Computed values

Task: estimate the r2SCAN result for a neutral Zr vacancy defect in Zr₃PtCu₂Al₃ [P31m] (27-atom supercell).
Answer: density of states within about 0.4 eV of the Fermi level 0.590 states/eV per atom

Task: estimate the HSE06 result for RuWO₅ (1 1 0) [Pmma] (film thickness 6.7 Å) (remark: doubtful: it includes the strain energy of another functional's geometry).
Answer: surface energy 1.47 J/m²

Q: What does v2-sregTM give for a neutral vanadium vacancy defect in VHf₂TaC₄ [R3̄m] (32-atom supercell)?
A: The density of states within about 0.4 eV of the Fermi level is 0.301 states/eV per atom.

Q: What does r²SCAN+D3(BJ) give for a neutral In vacancy (next to 1 In and 3 Se) in In2GaSe3 [C2/m] (36-atom cell)?
A: The mean outward shift of the defect site's first shell of neighbours is -0.369 Å and the largest shift of a host atom is 0.840 Å.